Computed values

With r²SCAN+rVV10, we obtain for orthorhombic palladium diselenide a ρ_calc of 6.69 g/cm³, a ΔE vs. competing phases of 9 meV/atom and an atomisation energy per atom of 3.60 eV per atom. Experimentally, PdSe2 (Pbca) has a density of 6.77 g/cm³ (distorted pyrite-type orthorhombic).